Calculated properties

Q: What does HSE06 ΔSCF on r2SCAN+rVV10 geometries give for a Cl atom (in Cl4Hf; bonded to Hf; Cl-Hf 2.37 Å) of reacted HfCl4 (turned into Cl4H2HfS (with H2S from the slab, on S and Zn)) on zinc-blende ZnS(110) with one H2S per outermost Zn, two thirds intact and one third as SH + H (coverage 0.82 per nm²) (remark: its lab check passed, but had no case like this; the surface is metastable, as it has a lower form; other products may be lower)?
A: The EB(Cl 2p3/2) (adsorbate-free surface E_vac = 0, calibrated to one experimental line) is 203.87 eV.

Task: estimate the PBE0-D3(BJ)/SMD//B3LYP-D4 with 12 explicit outer waters result for the aqueous equilibrium [Ce(H2O)8]³⁺ + C4H2O4²⁻ ⇌ [Ce(C4H2O4)(H2O)8]⁺ (ligand, in any protonation state: maleate) (remark: the same calculation in ωB97M-V/SMD missed its lab check; the method's mean absolute error on like measurements is 3.3 log units).
Answer: lg K for complex formation at 25 °C 3.3

Q: What does r²SCAN give for a single interstitial Be atom in a-Ti35Al15N50 (relaxed from the largest voids, mean over sites) (remark: a learned potential made the glass)?
A: The Be magnetic moment at the energy minimum is 0 μ_B and the shortest interatomic distance from Be after relaxation is 1.64 Å.

Q: What does r²SCAN give for α-Ga2O3 (R-3c) with W on 1.56% of the Ga sites (6.5×10²⁰ cm⁻³) (periodic array of neutral dopants, at the undoped r2SCAN lattice, no spin-orbit coupling) (remark: not checked against measurements)?
A: The doping-induced valence band edge shift (aligned at the host cores) is -0.018 eV, the valence-band-edge spectral weight after doping is 98 %, the W character of the VBM is 0.1 % and the VBM exchange splitting ΔEex (minority − majority) is 0.005 eV.

Task: estimate the harmonic transition-state theory on RPBE//rev-vdW-DF2 result for the reaction Rh(C2H4)2(acac)* → Rh(C2H4)(acac)* + C2H4* on Rh(211) precovered with 7.9 NH per nm² (1.78 nm² cell, acac: acetylacetonate) (remark: a lower path, on which other bonds change too, may exist; may be too fast, as any rise to the separated fragments isn't counted).
Answer: log₁₀ of the reaction probability per gas-surface collision at 300 °C, without blocking by the layer -23.7

Q: What does r²SCAN give for an O atom (bonded to 1 In and 3 Zn; 3.14 Å from the defect) at an O vacancy holding one H (charge -1; as H on metal; the missing O was bonded to 1 In and 3 Zn; nearest metals In at 1.7 Å, Zn at 1.9 Å, Zn at 2.0 Å, Zn at 2.2 Å and Zn at 3.1 Å) in amorphous In-Zn mixed oxide with a molar In-to-Zn ratio of 1:3 (remark: such values missed their lab check; a learned potential made the glass; it may ionize in a larger cell; metals trap two of the electrons, and in HSE06 such forms are almost never as stable as charge +1)?
A: The oxygen-17 quadrupolar coupling C_Q is -2.46 MHz and the EFG asymmetry parameter η is 0.30.

Task: estimate the RPBE on rescaled r2SCAN geometries result for a free-standing 1.91 nm thick (100) film of OsSi (space group Pm-3m) (13 atomic layers, both faces Si-terminated) (remark: not checked against measurements).
Answer: E − E_bulk per atom (0 K, μ of excess atoms set to that of diamond-cubic Si) 0.161 eV/atom and surface energy per nominal area at 0 K (excess atoms referenced to diamond-cubic Si) 1.90 J m⁻²

Task: estimate the HSE06-D3(BJ)//r2SCAN+rVV10 result for the reaction O-H* + TiCl4 → O-TiCl3* + HCl (first ligand exchange) on GaN(0001) with OH on 75% and H2O on 25% of the top-layer Ga atoms (1.05 nm² cell) (remark: not checked against measurements; the polar slab has an unscreened field).
Answer: E(separated products, best site found) − E(separated reactants) -1.42 eV

Task: estimate the DD-PBE0 on HSE06 geometries result for Hf-site Pt (Pt_Hf) in HZO (space group Pc, No. 7) (polar orthorhombic phase, Hf and Zr in alternate (001) planes, charge -1, spin 1/2, about C1 symmetry, nucleus: Pt with 5 O at 2.02 to 2.20 Å, part of the defect and with the most spin) (remark: transition-metal guests' couplings missed their lab check; much of the isotropic part may be the PAW potential's error; the orbital term is left out, and may be large).
Answer: ¹⁹⁵Pt isotropic hyperfine constant 1595 MHz

Q: What does r²SCAN give for Br migration by the interstitial mechanism in anatase TiO2 (space group I41/amd) (path: the lowest for long-range travel, charge +1) (remark: not checked against measurements)?
A: The lowest principal value of the elastic dipole difference, saddle point minus orientation-averaged ground state (positive = expansive) is -7.7 eV, the middle eigenvalue of ΔP = P_saddle − ⟨P_ground state⟩, with ⟨ ⟩ the average over orientations (positive for lattice expansion) is 0.7 eV and the max. principal value of the migration dipole tensor, transition state minus orientational average of the ground state (> 0 for expansion) is 17.7 eV.

Q: What does PBEsol on HSE06 geometries give for C on B's site next to Si on B's site in BN (space group F-43m) (charge +1, spin 1/2, about Cs symmetry, nucleus: B with 4 N at 1.55 to 1.60 Å, 2.57 Å from the atom with the most spin, mean of 2 alike) (remark: this charge is never the stable one)?
A: The isotropic hyperfine parameter a for ¹¹B is 4.05 MHz, the axial part b of the boron-11 hyperfine tensor (where A∥ = a + 2b) is 1.11 MHz, the nuclear quadrupole coupling constant of ¹¹B is 0.57 MHz and the spin density integrated over the atom's Voronoi cell is 0.010 electrons.

Task: estimate the r²SCAN result for a Si dangling bond (backed by three C) with added SH near the interface of SiO2 on the polar faces of 4H-SiC (model 3) (0.7 Å into the 4H-SiC from interface 1, the Si face, (0001), of 4H-SiC against SiO2) (remark: one site in one model; its depth differs with its charge; this method missed its lab check).
Answer: r(S-H) at charge 0 1.343 Å, harmonic-approximation S-H stretch wavenumber ν̃ at q = 0 2647 cm^-1, fundamental S-H stretch frequency (anharmonic), charge state 0 2529 cm^-1, harmonic S–²H stretching frequency, charge state 0 1901 cm^-1 and anharmonic S-deuterium stretching vibrational frequency in the 0 charge state 1840 cm^-1

Q: What does r2SCAN on r2SCAN+rVV10 geometries give for a Cl atom (bonded to 3 Ru of the surface; one of 2 alike) of reacted WCl6 (split into Cl4W (on O and Ru) and 2 × Cl (on Ru)) on (0001) face of ruthenium with 25% of its hcp hollows filled by oxygen in a 2×2 superstructure (coverage 0.99 per nm²) (remark: other products may be lower)?
A: The Cl Bader charge (ground state) is -0.41 e, the Q_Bader of Cl (final state, incl. core-hole charge) is 0.01 e, the increase in the adsorbate's Bader electron population with the core hole (an overestimate of the charge transfer) is 0.65 and the range of initial-state Cl 2p3/2 core-level shifts among like atoms (max − min) is 0.16 eV.

Q: What does RPBE on r2SCAN geometries give for a single interstitial Re atom in a-Ta40W35Si25 (relaxed from the largest voids, mean over sites) (remark: not checked against measurements; a learned potential made the glass; the glass settled further at some sites)?
A: The insertion energy relative to bulk Re is 0.78 eV.

Q: What does r2SCAN+rVV10 give for the band of the symmetric Si-C stretch of CH3 bonded to Si (one mode per cell) at the reacting site after the step Ge-H* + SiMe3(NMe2) → Ge-SiMe3* + HNMe2 on H-passivated Ge(111) surface with one H bonded to each top-layer Ge (1.2 nm² cell) (remark: the product may have lower forms)?
A: The bond length averaged over the stretching bonds is 1.869 Å and the Cartesian interatomic force constant along the bond is 14.4 eV/Å².

Q: What does DD-r2SCAN give for Tc on Zn's site in wurtzite ZnO (net spin 3 μB at charge +2 and 4 μB at charge +1, in a metastable form at charge +2) (remark: such values missed their lab check)?
A: The vertical photoionisation energy for electron release from charge state +1 is 2.36 eV and the Eem for hole capture at q = +1 (vertical, if radiative) is 0.99 eV.